SiO2(101) surface (α-cristobalite) bearing 4.9 OH/nm² as single silanols, reaction O-H* + ZrCl4 → O-ZrCl3* + HCl (first ligand exchange), 1.63 nm² cell; rev-vdW-DF2//r2SCAN+rVV10 (remark: not checked against measurements); pre-reaction adsorption energy, negative when bound -0.94 eV; E_rxn (separated products vs. separated reactants) -0.28 eV; energy of reaction from isolated reactants to isolated products, at the best site identified -0.49 eV; reaction energy to the adsorbed product state, referenced to the separated reactants, before desorption -0.46 eV; product desorption energy 0.18 eV
otherwise H-covered Si(110), reaction Si2H6(g) → Si2H5* + H* (dissociative adsorption) at two top atoms that surface each other across a trough (bare Si and bare Si), 1.25 nm² cell; r2SCAN+rVV10 (remark: not checked against measurements); pre-reaction adsorption energy, negative when bound -0.26 eV; reaction energy relative to the separated reactants -2.46 eV
hydrogen-terminated Si(001)-2×1 surface, reaction AsH3(g) + H* → AsH2* + H2(g) (exchange with a surface group; the two bonds swap partners) at a surface Ge atom next to Ge, 2.36 nm² cell; rev-vdW-DF2//r2SCAN+rVV10 (remark: not checked against measurements); pre-reaction adsorption energy, negative when bound -0.18 eV; E_rxn (separated products vs. separated reactants) -0.55 eV; reaction energy to the adsorbed product state, referenced to the separated reactants, before desorption -0.55 eV; product desorption energy 0.01 eV